Crystal  Space group  Functional  Calculated band gap [eV]
NaCa3Cd4  P4/mmm  r2SCAN  0.00
Mg2PBr  I-42d, no. 122  r²SCAN+rVV10  2.40
AuCl  P4_2/ncm, no. 138  HSE06 with spin-orbit coupling  2.74
PbBi2PdSe4  R-3m  rev-vdW-DF2  0.00
PtGeSe  P2_13, no. 198  r²SCAN+rVV10  0.85
NaCrTe2  P-3m1  r2SCAN  0.58
Ba2H2Te  P-3m1, no. 164  G0W0 with spin-orbit coupling  3.08
BaCa2PtAu3  Imm2, no. 44  PBE  0.00